tetragonal Co₃Ni₄ in I4/mmm, at 4 GPa / PET-OMat-S (machine-learned potential) / average volume per atom 10.6 Å³/atom
orthorhombic LiCuAg₃Zn₄ in Imm2, +1.5% biaxial strain in the (010) plane, other dimensions held / optB88-vdW / DOS near E_F (about ±0.2 eV) 0.275 states/eV per atom
tetragonal Mg₄Pt₃Cd in P4/mmm / LDA / DOS near E_F (about ±0.2 eV) 0.314 states/eV per atom
monoclinic Mn₂Hg₂SeTe₃ in Cm, on the lattice of Zn2Hg2SeTe3 / r2SCAN / mean nearest-neighbour (NN) spacing 2.647 angstrom / ⟨d⟩ from the Mn site to its 4 NNs 2.667 angstrom
α-O, at 3 GPa / LDA (remark: doubtful) / orientationally averaged effective hole mass (harmonic average) 3.586 m0
monoclinic CrPTe₃ in C2/m / LDA / DOS near E_F (about ±0.2 eV) 0.338 states/eV per atom / spin polarization near E_F 4.45 % / largest local magnetic moment (spin contribution) 3.263 μB
rhombohedral Cu₂Cd₂PSb in R3m / N12-SX / calculated E_gap 0.00 eV
cubic Na₂LiNiH₆ in Fm3̄m / PET-OMat-S (machine-learned potential) / bulk elastic modulus 41 GPa
CoMn2NbO6 in P1 / HSE06 / E_form -2.13 eV per atom
trigonal CsAsO₂ in P3₁21 / SevenNet-0 (machine-learned potential) / E_form -1.41 eV per atom
ZrTa3Ga2 in Fmm2 / OFR2 / calculated E_gap 0.00 eV
hexagonal HfTe₂ in P6₃mc, -1.6% biaxial strain in the (0001) plane / r2SCAN+rVV10 / DOS near E_F (about ±0.2 eV) 0.237 states/eV per atom
orthorhombic Sn₅Pb₂Si₃ in Imm2 / optB88-vdW / DOS near E_F (about ±0.2 eV) 0.163 states/eV per atom
CaRhFeAsP in Imm2 / r2SCAN / E_form -0.75 eV per atom
hexagonal NaInAsH in P6₃mc / MACE-MPA-0 (machine-learned potential) / Hill shear modulus 14.30 GPa / VRH Young's modulus 35.88 GPa / elastic stiffness c11 58.08 GPa / elastic stiffness c12 19.36 GPa / elastic stiffness c13 13.47 GPa / elastic stiffness c33 27.43 GPa
triclinic C₄H₈N₃O₄P in P1, at 3 GPa / MN12-SX / calculated E_gap 4.55 eV
K2AgAuSe2 in C2/m, on the lattice of K2AgAuS2 / r2SCAN / calculated E_gap 2.25 eV
orthorhombic MgLa₃N in Pmmm, -3% biaxial strain in the (010) plane / HSE12s / calculated E_gap 0.00 eV
trigonal SeS₂ in P3̄m1 / rev-vdW-DF2 / average volume per atom 21.0 Å³/atom
orthorhombic IrPt₂Cu₃ in Pmmm / HSE06 / lowest optical-branch frequency at the BZ center (negative for an imaginary mode) 75.64 1/cm
tetragonal Nb₅Ni in P4/mmm / TASK / DOS near E_F (about ±0.2 eV) 1.091 states/eV per atom
CoMo11 in Immm / MACE-MPA-0 (machine-learned potential) / lowest optical-branch frequency at the BZ center (negative for an imaginary mode) 106.4 1/cm
cubic LiBa₂O₆Br in Fm3̄m / LDA / lowest optical-branch frequency at the BZ center (negative for an imaginary mode) 138.6 1/cm
Hf3Zr2VN6 in P3m1, +2% biaxial strain in the (0001) plane, other dimensions held / HLE17 / DOS near E_F (about ±0.4 eV) 0.504 states/eV per atom